Simulation summary

Ba4OS3 [C2/m]; PET-MAD-S 1.6 (machine-learned potential); lowest optical phonon at the zone centre (negative if imaginary) -53.50 cm⁻¹
ilmenite NaNbO3; SOGGA11; lowest optical phonon at the zone centre (negative if imaginary) 138.4 cm⁻¹; mean electronic relative permittivity 3.564; long-wavelength refractive index (mean over directions) 1.888; birefringence (extraordinary less ordinary index) -0.432
In2S2Se [Immm], fixed Sc2S2Se cell; DFT (r2SCAN); lowest optical phonon at the zone centre (negative if imaginary) -35.59 cm⁻¹
SrMgTl2Cl6 [R-3]; hybrid DFT (HSE06); lowest optical phonon at the zone centre (negative if imaginary) 28.51 cm⁻¹
Y4InAl2N7 [R3m]; DFT (r2SCAN); lowest optical phonon at the zone centre (negative if imaginary) 64.02 cm⁻¹
AuRh3 [P-6m2]; PET-OMat-S (machine-learned potential); lowest optical phonon at the zone centre (negative if imaginary) 40.18 cm⁻¹
AlIn2P3 [Cmc2_1]; DFT (r2SCAN); lowest optical phonon at the zone centre (negative if imaginary) 62.51 cm⁻¹; mean lattice thermal conductivity at 300 K 29.32 W/(m K); mean lattice thermal conductivity at 300 K with a single isotope of each element 29.40 W/(m K)
AsLi2O8PSr2 [Amm2]; MACE-MPA-0 (machine-learned potential); lowest optical phonon at the zone centre (negative if imaginary) -151.2 cm⁻¹
As2BaGeO8 [C2/m]; DFT-PBEsol; lowest optical phonon at the zone centre (negative if imaginary) 53.16 cm⁻¹
CdPdRhZn [F-43m]; PET-MAD-S 1.6 (machine-learned potential); lowest optical phonon at the zone centre (negative if imaginary) 148.7 cm⁻¹
B2GaP3 [P3m1]; vdW-DF3-opt2; lowest optical phonon at the zone centre (negative if imaginary) 104.7 cm⁻¹
AgAuPdSn2 [P3m1]; DFT-PBEsol; lowest optical phonon at the zone centre (negative if imaginary) 46.25 cm⁻¹
BaBi2Na4 [R-3m]; vdW-DF-cx; lowest optical phonon at the zone centre (negative if imaginary) 45.83 cm⁻¹
CoPd3 [P4/mmm], -2% biaxial strain in the (001) plane; CHGNet 0.3.0 (machine-learned potential); lowest optical phonon at the zone centre (negative if imaginary) 61.77 cm⁻¹
Sn5Si7 [P3m1]; PET-OMAD-S (machine-learned potential); lowest optical phonon at the zone centre (negative if imaginary) 19.58 cm⁻¹
FeP [I4_1md]; DFT (r2SCAN) (remark: doubtful); lowest optical phonon at the zone centre (negative if imaginary) 136.1 cm⁻¹